DFT results

Formula & Space group & System & Theory & Remark & Result \\
\hline
orthorhombic AlHf$_4$C$_2$ & Cmcm, No. 63 & - & r²SCAN & - & r2SCAN plasma frequency 3.61 eV; ρ(300 K) for 8 nm × 8 nm wire from r2SCAN 27.9 μΩ-cm; phonon-limited resistivity at 77 K from the Ziman formula (r2SCAN) 4.55 μΩ-cm; r2SCAN Drude scattering time τ at 300 K 11.4 fs; temperature coefficient of resistivity (TCR) due to electron-phonon scattering at 300 K, calculated with r2SCAN 0.407 % per K; r2SCAN electrical resistivity anisotropy ratio (max/min) 2.35 \\
TiSn9O20 & C2/m & - & r2SCAN+rVV10 & - & calculated band gap E$_g$ 2.25 eV \\
orthorhombic FeMnMg (010) surface & Amm2, No. 38 & - & r²SCAN & - & surface energy σ 1.37 J/m^2 \\
orthorhombic Li$_2$CsBS$_3$ & Pnma, No. 62 & - & r²SCAN & - & lattice thermal conductivity along the a axis at 300 K from the Boltzmann transport equation with r2SCAN 0.55 W/mK; b-axis κ$_l$ at T = 300 K obtained by solving the BTE with the r²SCAN functional 0.67 W/mK; lattice contribution to the c-axis thermal conductivity at 300 K from Boltzmann transport theory at the r2SCAN level 0.59 W/mK; phonon mean free path at 50% cumulative lattice thermal conductivity at 300 K (BTE, r2SCAN) 2.2 nm; directionally averaged lattice thermal conductivity κ$_l$ at 300 K for a monoisotopic composition (Peierls–Boltzmann equation, r2SCAN) 0.62 W/mK; 4-phonon to total scattering rate ratio for heat-carrying modes (phonon BTE, r2SCAN, 300 K) 21.3 % \\
Ag4SnSe5 & P1 & no spin & optB86b-vdW & - & average volume per atom 24.2 Å3/atom \\
orthorhombic trisodium orthovanadate (Na$_3$VO$_4$) & Pmn2$_1$, No. 31 & - & HSE06, without spin-orbit coupling & - & calculated photodiode band gap 5.75 eV \\
BaGe2O5 & Pbam & - & r2SCAN with independent particles and HSE06's gap & - & Abbe number 33.5; difference in optical absorption threshold between polarizations 0.16 eV; ion-clamped dielectric constant within the independent-particle approximation (IPA) 3.71; theoretical maximum solar cell efficiency for a film 500 nm thick 0.6 %; absorption coefficient at 589 nm 0.00 per μm \\
tetragonal In$_3$Tl & P4/mmm, No. 123 & - & r²SCAN & - & magnetization M 0.00 μB per atom \\
tetragonal Co$_4$Y$_8$Sr & I4/m, No. 87 & - & r²SCAN & - & magnetization M 0.00 μB per atom \\
trigonal GeSiTe$_3$ (10-13) surface & P-31m, No. 162 & - & r2SCAN+D4 & - & work function φ 4.91 eV \\
rhombohedral BiLi$_3$S$_3$ & R-3, No. 148 & temperature: 300, mass of: Li, mass: 69.7 & Boltzmann equation in the hybrid HSE06, with Li's mass set to 69.7 & - & wave-like tunneling fraction of κ$_L$ at 300 K from the HSE06 Boltzmann transport equation with one element's atomic mass altered 22.00 %; proportion of heat-carrying phonon scattering due to 4-phonon interactions at 300 K (Peierls-Boltzmann equation, HSE06 hybrid functional, one element assigned a different mass) 11.0 %; MFP above which phonons carry half of the heat at 300 K (HSE06 Boltzmann transport, mass of one element altered) 33.2 nm; lattice thermal conductivity along the a axis at 300 K from the Boltzmann transport equation using HSE06, with the mass of one element altered 1.23 W/mK; b-axis lattice thermal conductivity κ$_{lat}$ at 300 K with mass substitution on one element (HSE06, phonon BTE) 1.23 W/mK; c-axis κ$_L$ at 300 K (HSE06, phonon BTE, one element's mass modified) 1.26 W/mK \\
orthorhombic SnHf$_2$ & Pnma, No. 62 & - & r²SCAN & - & magnetization M 0.00 μB per atom \\
monoclinic HgGd$_2$O$_4$ & C2/m, No. 12 & - & r²SCAN & the magnetic order is undecided & magnetization M 0.00 μB per atom \\
orthorhombic Be$_2$ZnS$_3$ & Fdd2, No. 43 & - & DD-r2SCANH with spin-orbit coupling & - & energy by which the lowest direct gap exceeds the band gap with the DD-r2SCANH functional 0.00 eV \\
orthorhombic SnMnCaO$_4$ & Imma, No. 74 & - & r2SCAN+U with independent particles and r2SCAN+U's gap, where absorption reaches 1 per μm & 2.49 eV above the gap & optical absorption edge taken at α = 1 μm⁻¹ 3.56 eV \\
NiZnSb & F-43m & (110) surface, no spin & PBEsol & - & work function φ 4.67 eV \\